Computed values

We ran HSE06 on r2SCAN geometries on an O atom (bonded to 2 In and 2 Zn; 2.79 Å from the defect) at interstitial H (charge +1; as a hydroxyl; nearest metals Zn at 2.3 Å, Zn at 2.5 Å, In at 2.7 Å, Zn at 2.7 Å and In at 2.9 Å) in a-InZnO (In:Zn = 1:1) (remark: such values missed their lab check; a learned potential made the glass; includes a lasting rearrangement of the glass) and found that its ¹⁷O quadrupole coupling constant (C_Q) is 3.08 MHz.
When a C atom (bonded to 3 H and O; one of 3 alike) of gaseous trimethoxyborane (B(OMe)3) (single molecule in vacuum) is calculated with HSE06 ΔSCF on r2SCAN+rVV10 geometries, the C 1s core ionization energy (vacuum-level reference, calibrated using one measured peak) is 292.23 eV and the C 1s binding energy shift relative to C bonded to 4 H in gas-phase CH4 is 1.39 eV.